Calculated properties

| Formula | Symmetry | System | Functional | Remark | Δρ0/c in the dilute limit [μΩ cm per at.%] |
|---|---|---|---|---|---|
| cubic intermetallic RuAl | #221 | Mn_Ru | RPBE + defect scattering theory | not checked against measurements; the functionals differ widely | 4.10 |